Computed values

r²SCAN+rVV10 predicts that a W vacancy near the amorphous HfO₂/monolayer WSe₂ interface (3.2 Å into the monolayer WSe2 from interface 1, at a site bonded to 6 Se, Fermi level at the VBM of monolayer WSe2, against bcc W) (remark: one site in one model; the carrier is trapped on other atoms nearby; not checked against measurements) has a formation energy, charge state -2 of 6.01 eV.